Computed values

Task: estimate the r2SCAN result for vacancy-mediated migration of Na in ZrC [Fm-3m] (Zr-site species + V_Zr pair, chemical-potential range cut off by elemental precipitation or spontaneous vacancies, stability against other compounds not imposed) (remark: this method missed its lab check; diffusion in real samples may be far faster).
Answer: activation energy of diffusion with equilibrium vacancies (Zr-rich) 9.91 eV and activation energy of diffusion with equilibrium vacancies (C-rich) 8.77 eV

Task: estimate the RPBE on r2SCAN geometries result for vacancy-mediated migration of Au in Ti3SiC2 [P63/mmc] (on the Si sublattice, in a pair with one Si vacancy) (remark: the same calculation in r2SCAN missed its lab check; diffusion in real samples may be far faster).
Answer: activation energy of diffusion with equilibrium vacancies (against bulk Si) 2.54 eV

Task: estimate the optB86b-vdW on r2SCAN geometries result for Bi migration by the vacancy mechanism in IrO2 [P42/mnm] (on Ir's site, paired with a vacancy of Ir, rich limits set by the pure elements or spontaneous vacancies, ignoring other compounds) (remark: the same calculation in r2SCAN missed its lab check; diffusion in real samples may be far faster).
Answer: activation energy of diffusion with equilibrium vacancies (Ir-rich) 7.16 eV and activation energy of diffusion with equilibrium vacancies (O-rich) 4.32 eV

Q: What does PBEsol on r2SCAN geometries give for vacancy-mediated migration of Cu in Al3Nb [I4/mmm] (Al-site species + V_Al pair, chemical-potential range cut off by elemental precipitation or spontaneous vacancies, stability against other compounds not imposed) (remark: the same calculation in r2SCAN missed its lab check; diffusion in real samples may be far faster)?
A: The activation energy of diffusion with equilibrium vacancies (Nb-rich) is 3.39 eV and the activation energy of diffusion with equilibrium vacancies (Al-rich) is 3.96 eV.

Task: estimate the optB86b-vdW on r2SCAN geometries result for Ag vacancy hopping in Ag [Fm-3m] (host-atom diffusion).
Answer: activation energy of diffusion with equilibrium vacancies 1.59 eV

Q: What does optB86b-vdW on r2SCAN geometries give for vacancy-mediated migration of Bi in ZrB2 [P6/mmm] (Zr-site species + V_Zr pair, chemical-potential range cut off by elemental precipitation or spontaneous vacancies, stability against other compounds not imposed) (remark: the same calculation in r2SCAN missed its lab check; may not be converged with the cell's size; an upper bound; diffusion in real samples may be far faster)?
A: The activation energy of diffusion with equilibrium vacancies (Zr-rich) is 10.24 eV and the activation energy of diffusion with equilibrium vacancies (B-rich) is 7.08 eV.

Task: estimate the PBEsol on r2SCAN geometries result for vacancy-mediated migration of Hf in RuSi [Pm-3m] (Ru-site species + V_Ru pair, chemical-potential range cut off by elemental precipitation or spontaneous vacancies, stability against other compounds not imposed) (remark: the same calculation in r2SCAN missed its lab check; may not be converged with the cell's size; an upper bound; diffusion in real samples may be far faster).
Answer: activation energy of diffusion with equilibrium vacancies (Ru-rich) 4.80 eV and activation energy of diffusion with equilibrium vacancies (Si-rich) 3.88 eV

Q: What does RPBE on r2SCAN geometries give for vacancy-mediated migration of Mo in AlTa2C [P63/mmc] (on the Al sublattice, in a pair with one Al vacancy) (remark: the same calculation in r2SCAN missed its lab check; diffusion in real samples may be far faster)?
A: The activation energy of diffusion with equilibrium vacancies (against bulk Al) is 4.02 eV.

Q: What does optB86b-vdW on r2SCAN geometries give for vacancy-mediated migration of W in Al3Ni2 [P-3m1] (Ni-site species + V_Ni pair, chemical-potential range cut off by elemental precipitation or spontaneous vacancies, stability against other compounds not imposed) (remark: the same calculation in r2SCAN missed its lab check; an upper bound; diffusion in real samples may be far faster)?
A: The activation energy of diffusion with equilibrium vacancies (Ni-rich) is 3.51 eV and the activation energy of diffusion with equilibrium vacancies (Al-rich) is 1.96 eV.

Task: estimate the optB86b-vdW on r2SCAN geometries result for vacancy-mediated migration of Be in MoP [P-6m2] (Mo-site species + V_Mo pair, chemical-potential range cut off by elemental precipitation or spontaneous vacancies, stability against other compounds not imposed) (remark: the same calculation in r2SCAN missed its lab check; a structure wasn't relaxed in its final electronic state; an upper bound; diffusion in real samples may be far faster).
Answer: activation energy of diffusion with equilibrium vacancies (Mo-rich) 5.82 eV and activation energy of diffusion with equilibrium vacancies (P-rich) 4.45 eV

Task: estimate the r2SCAN result for vacancy-mediated migration of vanadium in AlOs [Pm-3m] (Al-site species + V_Al pair, chemical-potential range cut off by elemental precipitation or spontaneous vacancies, stability against other compounds not imposed) (remark: this method missed its lab check; a lower, disordered structure isn't counted; diffusion in real samples may be far faster).
Answer: activation energy of diffusion with equilibrium vacancies (Os-rich) 7.12 eV and activation energy of diffusion with equilibrium vacancies (Al-rich) 8.01 eV

Task: estimate the RPBE on r2SCAN geometries result for vacancy-mediated migration of Hf in Al [Fm-3m] (on the Al sublattice, in a pair with one Al vacancy) (remark: the same calculation in r2SCAN missed its lab check on differences between solutes).
Answer: activation energy of diffusion with equilibrium vacancies 1.78 eV and activation energy of diffusion at a fixed vacancy concentration 1.23 eV